DFT results

r²SCAN predicts that Pd9GaSn2 (P4/mmm) has an interband ε2 (3 eV) of 12 and an interband ε2 (5 eV) of 5.1.
r²SCAN predicts that HfCo3Si2 (P6/mmm) has an interband ε2 (3 eV) of 12 and an interband ε2 (5 eV) of 8.8.
r²SCAN gives ordered CaMg0.5Zn0.5 (P4/mmm, #123) an interband ε2 (3 eV) of 5.1 and an interband ε2 (5 eV) of 2.0.
r²SCAN predicts that SnAuPd4 (C2/m, #12) has an interband ε2 (3 eV) of 9.6 and an interband ε2 (5 eV) of 5.6.
r²SCAN predicts that AgAu7Al2 (I4/mmm) has an interband ε2 (3 eV) of 6.1 and an interband ε2 (5 eV) of 4.0.
r²SCAN predicts that Ti2Si (P6_3/mmc, #194) has an interband ε2 (0.5 eV) of 83, an interband ε2 (0.75 eV) of 57, an interband ε2 (1 eV) of 44, an interband ε2 (1.25 eV) of 34, an interband ε2 (1.5 eV) of 28 and an interband ε2 (2 eV) of 21.
r²SCAN gives InCuNiMn (F-43m, #216) an interband ε2 (0.5 eV) of 26, an interband ε2 (0.75 eV) of 16, an interband ε2 (1 eV) of 6.9, an interband ε2 (1.25 eV) of 19, an interband ε2 (1.5 eV) of 10 and an interband ε2 (2 eV) of 9.1.
r²SCAN gives TiPd4Pt3 (Immm) an interband ε2 (0.5 eV) of 76, an interband ε2 (0.75 eV) of 70, an interband ε2 (1 eV) of 68, an interband ε2 (1.25 eV) of 58, an interband ε2 (1.5 eV) of 56 and an interband ε2 (2 eV) of 31.
r²SCAN predicts that GaRhNiFe (F-43m, #216) has an interband ε2 (3 eV) of 17 and an interband ε2 (5 eV) of 7.0.
r²SCAN gives Sn6MgSr (Amm2, #38) an interband ε2 (0.5 eV) of 118, an interband ε2 (0.75 eV) of 80, an interband ε2 (1 eV) of 53, an interband ε2 (1.25 eV) of 41, an interband ε2 (1.5 eV) of 39 and an interband ε2 (2 eV) of 26.
r²SCAN predicts that AgPd7Ge2 (I4/mmm, #139) has an interband ε2 (3 eV) of 12 and an interband ε2 (5 eV) of 5.1.
r²SCAN predicts that Ir3Ta2Mg2 (R-3m, #166) has an interband ε2 (3 eV) of 15 and an interband ε2 (5 eV) of 11.
r²SCAN gives Y2Pd3PtAl4 (P-4m2) an interband ε2 (3 eV) of 4.7 and an interband ε2 (5 eV) of 7.0.
r²SCAN gives Hf2RuSi2 (Immm) an interband ε2 (3 eV) of 10 and an interband ε2 (5 eV) of 9.4.
r²SCAN predicts that PtYGe (Pnma, #62) has an interband ε2 (0.5 eV) of 27, an interband ε2 (0.75 eV) of 24, an interband ε2 (1 eV) of 20, an interband ε2 (1.25 eV) of 16, an interband ε2 (1.5 eV) of 18 and an interband ε2 (2 eV) of 14.
r2SCAN+rVV10 gives TiSnS3 (P21/m) an interband ε2 (0.5 eV) of 5.9, an interband ε2 (0.75 eV) of 16, an interband ε2 (1 eV) of 15, an interband ε2 (1.25 eV) of 14, an interband ε2 (1.5 eV) of 12 and an interband ε2 (2 eV) of 8.2.
r²SCAN gives Cu2Rh3Ba (P6/mmm, #191) an interband ε2 (3 eV) of 9.9 and an interband ε2 (5 eV) of 6.9.
r²SCAN predicts that Ga12FeSc4 (Im-3m, #229) has an interband ε2 (3 eV) of 17 and an interband ε2 (5 eV) of 11.
r²SCAN gives Pt5IrSc6 (Cmmm, #65) an interband ε2 (0.5 eV) of 29, an interband ε2 (0.75 eV) of 14, an interband ε2 (1 eV) of 11, an interband ε2 (1.25 eV) of 7.1, an interband ε2 (1.5 eV) of 6.5 and an interband ε2 (2 eV) of 6.8.
r²SCAN predicts that Ga2Au5Ca2 (P4/mmm, #123) has an interband ε2 (3 eV) of 6.6 and an interband ε2 (5 eV) of 4.5.
r²SCAN gives TiNbMoRh (P4mm) an interband ε2 (3 eV) of 18 and an interband ε2 (5 eV) of 15.
r²SCAN predicts that Rh5Ti2Ge (Pbam, #55) has an interband ε2 (3 eV) of 35 and an interband ε2 (5 eV) of 9.7.
r2SCAN+rVV10 predicts that Ta2CSe2 (P-3m1) has an interband ε2 (3 eV) of 10 and an interband ε2 (5 eV) of 9.8.
r²SCAN gives CaAsN (P2_1/m, #11) an interband ε2 (3 eV) of 4.3 and an interband ε2 (5 eV) of 6.8.
r²SCAN predicts that ZnPt4Sr2Ge3 (P-4m2, #115) has an interband ε2 (3 eV) of 8.6 and an interband ε2 (5 eV) of 5.5.
r²SCAN gives TiTaMo (Cm) an interband ε2 (0.5 eV) of 112, an interband ε2 (0.75 eV) of 75, an interband ε2 (1 eV) of 53, an interband ε2 (1.25 eV) of 37, an interband ε2 (1.5 eV) of 29 and an interband ε2 (2 eV) of 22.
r²SCAN predicts that AcOsAl4Si2 (P4/mmm) has an interband ε2 (0.5 eV) of 53, an interband ε2 (0.75 eV) of 41, an interband ε2 (1 eV) of 36, an interband ε2 (1.25 eV) of 27, an interband ε2 (1.5 eV) of 22 and an interband ε2 (2 eV) of 18.
r²SCAN predicts that Pd2Pt6Cu (P-6m2) has an interband ε2 (3 eV) of 11 and an interband ε2 (5 eV) of 4.7.
r²SCAN gives ZnRuMn2N (P4/mmm, #123) an interband ε2 (0.5 eV) of 49, an interband ε2 (0.75 eV) of 28, an interband ε2 (1 eV) of 19, an interband ε2 (1.25 eV) of 15, an interband ε2 (1.5 eV) of 18 and an interband ε2 (2 eV) of 27.
r²SCAN predicts that ScMg2Zn6 (P6/mmm) has an interband ε2 (3 eV) of 12 and an interband ε2 (5 eV) of 4.5.
r2SCAN+rVV10 gives BiSb2 (C2/m, #12) an interband ε2 (0.5 eV) of 5.6, an interband ε2 (0.75 eV) of 6.3, an interband ε2 (1 eV) of 7.9, an interband ε2 (1.25 eV) of 11, an interband ε2 (1.5 eV) of 18 and an interband ε2 (2 eV) of 28.
r²SCAN predicts that InCu2Mg2 (C2/m, #12) has an interband ε2 (0.5 eV) of 36, an interband ε2 (0.75 eV) of 67, an interband ε2 (1 eV) of 48, an interband ε2 (1.25 eV) of 27, an interband ε2 (1.5 eV) of 13 and an interband ε2 (2 eV) of 17.